At the HSEsol level, tetragonal ordered Na<sub>0.5</sub>Li<sub>0.5</sub>H in P4/mmm (-2% biaxial strain in the (001) plane) shows a computed band-gap energy of 4.46 eV.
According to HSE, tetragonal K<sub>2</sub>Cd<sub>2</sub>Cl<sub>3</sub>I<sub>3</sub> in P-4m2 has a computed band-gap energy of 1.99 eV.
According to WC, orthorhombic PbGe<sub>2</sub>Se<sub>3</sub> in Immm has a computed band-gap energy of 0.00 eV.
According to GGA-PBE, tetragonal YSc<sub>2</sub>GaN<sub>4</sub> in I-4m2 has a computed band-gap energy of 0.67 eV.
According to HSE06@PBE, Mg3Cd4SeTe6 in Cm (+2% biaxial strain in the (001) plane) has a computed band-gap energy of 1.92 eV.
According to r2SCAN+SOC, hexagonal ZrReS<sub>4</sub> in P-6m2 (+0.5% biaxial strain in the (0001) plane) has a computed band-gap energy of 0.00 eV.
According to HSE06@PBE, hexagonal ordered In<sub>0.5</sub>Ga<sub>0.5</sub>S in P-6m2 (+1.5% uniaxial strain along [0001]) has a computed band-gap energy of 1.92 eV.
According to GLLB-SC, cubic ScF<sub>3</sub> in Fm-3m has a computed band-gap energy of 7.07 eV.
Measurements on Nb2O5 (phase not stated) find a band gap of 3.4 eV (approximate). At the GGA-PBEsol level, monoclinic Nb<sub>2</sub>O<sub>5</sub> in Cm shows a computed band-gap energy of 2.56 eV.
At the PBE+D3 level, lithium formate monohydrate (LiCH<sub>3</sub>O<sub>3</sub>) shows a computed band-gap energy of 5.33 eV.
At the DFT-LDA level, tetragonal Cu<sub>3</sub>Ag<sub>3</sub>Sn<sub>2</sub> in P4mm shows a computed band-gap energy of 0.00 eV.
At the LAK level, Pb3Ge5 in Cm shows a computed band-gap energy of 0.00 eV.
Measurements on unstrained TiO2 (tetragonal) find a band gap of 3.1 eV. At the GFN1-xTB (tight binding) level, trigonal TiO<sub>2</sub> in P3<sub>1</sub>21 (-0.75% uniaxial strain along [0001]) shows a computed band-gap energy of 3.14 eV.
At the PBE0@PBE level, monoclinic PbGe<sub>2</sub>SiSe<sub>5</sub> in Cm shows a computed band-gap energy of 1.08 eV.
According to HSE06@PBE, orthorhombic GaAlB<sub>2</sub>N<sub>4</sub> in Amm2 (+2% uniaxial strain along [100]) has a computed band-gap energy of 4.50 eV.
According to rSCAN, tetragonal LiSbO<sub>2</sub> in P4mm (+0.8% uniaxial strain along [110]) has a computed band-gap energy of 1.56 eV.